With r2SCAN+rVV10//rev-vdW-DF2, we obtain for Si(CH3)(OC(CH3)(CHC(CH3)(O)))* → SiOC(CH3)(CHC(CH3)(O))* + CH3* on Ru(0001) (remark: the same calculation in rev-vdW-DF2 missed its lab check) an activation energy from the adsorbed reactant of 1.44 eV.